rhombohedral InGaNAs (No. 160), uniaxially strained by -1% along [0001]
functional: DFT (PBE)
volume per atom: 20 Å^3/atom